## amorphous Ir45Ta55 with one Ta atom replaced by Ru, averaged over sites
PBEsol on r2SCAN geometries results
remark: the same calculation in r2SCAN missed its lab check; a learned potential made the glass; only 2 sites gave a value; sites were chosen for an easy hop of the host's atom
activation energy of the vacancy hop relative to that of Ta itself (difference in barriers minus vacancy binding): 1.15 eV

## low-density a-InGaZnO4 model with ρ = 4.75 g·cm⁻³, Ga atom (neighbours O at 1.81, 1.81 and 1.85 Å; H at 1.65 Å; nearest metal In at 2.95 Å; 1.65 Å from the defect) at an O vacancy holding one H (charge -1; as H on metal; the missing O was bonded to 2 In and 1 Ga; nearest metals Ga at 1.9 Å, In at 2.0 Å, In at 3.1 Å, Zn at 3.1 Å and In at 3.8 Å)
HSE06 ΔSCF on r2SCAN geometries results
remark: not checked against measurements; a learned potential made the glass; it may ionize in a larger cell; metals trap two of the electrons, and in HSE06 such forms are almost never as stable as charge +1; without the cell's charged background, about 0.2 eV higher per unit of positive charge
Ga 2p core-level shift (CLS) from the mean Ga binding energy in the pristine film: 0.20 eV

## low quartz (silica), complex formed by Al substituting for Si and C substituting for Si (AlSi–CSi), charge +1, spin 1, about C1 symmetry, nucleus: O with 1 Si at 1.61 Å and 1 Al at 1.69 Å, 3.37 Å from the atom with the most spin
HSE06 hybrid DFT results
net p-electron spin within the atom's projector augmented-wave sphere: 0.087 electrons

## Ru_Zr defect 4.6 Å beneath the Si-terminated (021) surface of ZrSi2, axes c < a < b
rev-vdW-DF2 results
Δz of Ru from the topmost clean-surface atoms (positive outward): -4.69 Å
shift of Ru from its lattice site: 0.36 Å
shortest Ru–Si distance: 2.49 Å
partial charge on Ru from Bader analysis: -0.56 e
maximum host-atom displacement Δr_max: 0.18 Å

## gas-phase dissociation Al(Me-amd)⁺ → Al + Me-amd⁺ (rearranged), Me-amd: N,N'-dimethylacetamidinato
ωB97M-V//ωB97X-D3(BJ) results
remark: not checked against measurements
energy change on dissociation at 0 K: 5.96 eV

## CdTe (cadmium telluride) (space group F-43m, No. 216), under (111)[11-2] shear, all other stress components relaxed
r2SCAN meta-GGA results
d(Cd–Te) of the most stretched bond at shear strain γ = 0%: 2.838 Å
d(Cd–Te) of the most stretched bond at shear strain γ = 1.4%: 2.839 Å
d(Cd–Te) of the most stretched bond at shear strain γ = 3.5%: 2.841 Å
d(Cd–Te) of the most stretched bond at shear strain γ = 7%: 2.845 Å
d(Cd–Te) of the most stretched bond at shear strain γ = 10.5%: 2.849 Å
d(Cd–Te) of the most stretched bond at shear strain γ = 14%: 2.854 Å

## bare Cu(111) surface, reaction HfCp2Me2 → Hf(C5H5)Me2* + C5H5* (HfCp2Me2 = bis(cyclopentadienyl)dimethylhafnium), A = 0.88 nm², P = 10 Pa
transition-state theory on r2SCAN+rVV10 results
remark: this method missed its lab check on sticking probabilities; crowded by its periodic images; with estimated vibrations
log10 of the frequency factor for reaction of the adsorbed molecule in s⁻¹ at 250 °C: 11.5
base-10 logarithm of the unimolecular rate constant from the adsorbed state in s⁻¹ at 250 °C: 0.4

## the gas-phase reaction Mo(MeCp)(CO)2(NO) + SiH(NH2)3 → MoH(CO)2(NO) + Si(NH2)3(cyclo[C(CH3)CHCHCHCH]), second reactant: a molecular model of a hydride on nitride; surface modeled: silicon nitride
transition-state theory with Eckart tunneling on ωB97M-V//ωB97X-D3(BJ) results
remark: not checked against measurements; in ωB97M-V at 300 °C it's limited by the products' separation, so only an upper bound; another of the model's groups binds in the highest saddle, which may lie too low
common logarithm of the high-pressure limiting rate coefficient in cm³ molecule⁻¹ s⁻¹ at 100 °C: -50.6
common logarithm of the high-pressure limiting rate coefficient in cm³ molecule⁻¹ s⁻¹ at 200 °C: -41.5
common logarithm of the high-pressure limiting rate coefficient in cm³ molecule⁻¹ s⁻¹ at 300 °C: -35.6
common logarithm of the high-pressure limiting rate coefficient in cm³ molecule⁻¹ s⁻¹ at 400 °C: -31.4

## Si2N• center near the Si3N4/Si(001) interface, a-Si3N4 side of interface 2, d = 0.1 Å
HSE06 hybrid DFT results
remark: one site in one model; this method missed its lab check
14N isotropic hyperfine interaction at the main spin-bearing atom, charge state 0: 17.2 MHz

## Si3Ge in the P-4m2 structure with 2.08% substitution of Ge by Bi (2.5×10²⁰ cm⁻³), ordered alloy, periodically repeated neutral dopants, lattice constants fixed at the undoped r2SCAN values, no SOC
TASK on r2SCAN geometries results
remark: not checked against measurements
shift of the valence band maximum on doping, referenced to the host atomic cores: -0.010 eV
band-unfolding weight of the VBM state: 100 %
Bi character at the top of the valence band: 0.8 %
dopant-induced CB edge shift (host-core reference): -0.115 eV
remaining spectral weight at the bottom of the conduction band: 92 %
Bi contribution to the conduction band minimum: 5.1 %

## reaction CHFBr2⁺(g, rearranged) → CFBr2⁺(g) + H(g)
ωB97M-V//ωB97X-D3(BJ) results
remark: not checked against measurements
energy change on dissociation at 0 K: 1.74 eV

## Al(N(CH3)2)Cl2 adsorbed on Al-terminated θ-CuAl2(001)
r2SCAN+rVV10//rev-vdW-DF2 results
remark: the same calculation in rev-vdW-DF2 missed its lab check
binding energy to the surface (negative if bound): -2.46 eV
ΔE_form, energy zero set by solid Al and CH4, NH3, HCl and H2 gases: -2.84 eV